DFT results

crystal; space group; system; method; remark; result
orthorhombic CaAg₄P₂; Cmmm; +0.8% biaxial strain in the (001) plane; HSE06; -; lowest optical phonon at the zone centre (negative if imaginary) 65.15 cm⁻¹
monoclinic Sr₂SiF₈; C2/m; -; SevenNet-l3i5 (machine-learned potential); -; lowest optical phonon at the zone centre (negative if imaginary) 77.39 cm⁻¹
YPt2Al; P63/mmc; -; PBEsol; -; "lowest optical phonon at the zone centre (negative if imaginary) 66.72 cm⁻¹; resistivity from phonons at 300 K (in the basal plane) 15.62 μΩ cm; resistivity from phonons at 300 K (along c) 22.01 μΩ cm; electron-phonon coupling constant λ 0.326; electrons' mean free path at 300 K 8.938 nm"
monoclinic Co₂NiSi₃P₆; C2; at 8 GPa; HSE06; doubtful: the cells may differ in a second way, such as a distortion that only some of them made, so their differences needn't come from the stated change; lowest optical phonon at the zone centre (negative if imaginary) 68.01 cm⁻¹
tetragonal Rb₂TiCl₄Br₂; I4/mmm; +2.4% biaxial strain in the (001) plane, other dimensions held; r²SCAN; -; lowest optical phonon at the zone centre (negative if imaginary) 17.14 cm⁻¹
monoclinic sulfur mononitride (NS); P2₁/c; -; rVV10; doubtful: a label or description may not fit the structure that was computed; lowest optical phonon at the zone centre (negative if imaginary) 89.77 cm⁻¹
YLuPBiO8; I-4m2; -; r2SCAN+D3(BJ); -; "lowest optical phonon at the zone centre (negative if imaginary) 34.28 cm⁻¹; mean electronic relative permittivity 3.945; long-wavelength refractive index (mean over directions) 1.986"
orthorhombic W₃Zn₂CdMg₆; Fmmm; -; PBEsol; -; lowest optical phonon at the zone centre (negative if imaginary) 26.46 cm⁻¹
rhombohedral Sc₆InAlN₈; R3m; -; PBEsol; -; lowest optical phonon at the zone centre (negative if imaginary) 73.82 cm⁻¹
Ba2SrNb2O8; R-3m; -; r²SCAN; -; "lowest optical phonon at the zone centre (negative if imaginary) -57.77 cm⁻¹; mean electronic relative permittivity 3.521; long-wavelength refractive index (mean over directions) 1.876; birefringence (extraordinary less ordinary index) 0.046"
tetragonal AgAlSiSe₄; I4̄; -1% uniaxial strain along [001]; r²SCAN; -; "lowest optical phonon at the zone centre (negative if imaginary) 50.11 cm⁻¹; mean electronic relative permittivity 6.221; long-wavelength refractive index (mean over directions) 2.494; birefringence (extraordinary less ordinary index) -0.056"
rhombohedral KTlPb₂Br₆; R3; -; PET-MAD-S 1.6 (machine-learned potential); -; lowest optical phonon at the zone centre (negative if imaginary) 29.51 cm⁻¹
monoclinic Y₂SSe₂; C2/m; -; PBEsol; -; "lowest optical phonon at the zone centre (negative if imaginary) 75.93 cm⁻¹; mean electronic relative permittivity 7.307; mean lattice thermal conductivity at 300 K 3.765 W/(m K); mean lattice thermal conductivity at 300 K with a single isotope of each element 3.806 W/(m K); long-wavelength refractive index (mean over directions) 2.703"
tetragonal germanium disulfide (GeS₂); I4₁/amd; -; HISS; -; lowest optical phonon at the zone centre (negative if imaginary) -257.8 cm⁻¹
trigonal Hf₂N₂Se; P3̄m1; -; r²SCAN; -; "lowest optical phonon at the zone centre (negative if imaginary) 114.0 cm⁻¹; mean lattice thermal conductivity at 300 K 16.05 W/(m K); lattice thermal conductivity across the c axis at 300 K 20.10 W/(m K); lattice thermal conductivity along the c axis at 300 K 7.952 W/(m K); mean lattice thermal conductivity at 300 K with a single isotope of each element 17.68 W/(m K)"
tetragonal Ti₄Ru₄C₃N; I4mm; -; r²SCAN; -; lowest optical phonon at the zone centre (negative if imaginary) 89.68 cm⁻¹
tetragonal ordered ZnS₀.₅Se₀.₅; I4̄2d; +1% biaxial strain in the (110) plane; MACE-MPA-0 (machine-learned potential); -; lowest optical phonon at the zone centre (negative if imaginary) 74.98 cm⁻¹
Sc5Cr; Cmmm; -; PET-OMat-S (machine-learned potential); not the ground state; lowest optical phonon at the zone centre (negative if imaginary) 70.85 cm⁻¹
orthorhombic AgCNTe; Pnnm; -; PET-OMat-S (machine-learned potential); -; lowest optical phonon at the zone centre (negative if imaginary) 17.88 cm⁻¹
monoclinic NaGaAs; C2/m; -2% biaxial strain in the (001) plane; r²SCAN; -; lowest optical phonon at the zone centre (negative if imaginary) 81.76 cm⁻¹
monoclinic Au₂CdGeSeSTe₂; Cm; -; PBEsol; -; lowest optical phonon at the zone centre (negative if imaginary) -27.31 cm⁻¹
trigonal ordered InAs₀.₂₅Sb₀.₇₅; P3m1; -; PET-OMat-S (machine-learned potential); -; lowest optical phonon at the zone centre (negative if imaginary) 25.20 cm⁻¹
monoclinic RbNa₂Sc₃Te₆; Cm; -; PBEsol; -; lowest optical phonon at the zone centre (negative if imaginary) 62.65 cm⁻¹
orthorhombic ordered Ta₀.₇₅Nb₀.₂₅W; Cmmm; -; PET-MAD-S 1.6 (machine-learned potential); -; lowest optical phonon at the zone centre (negative if imaginary) 114.3 cm⁻¹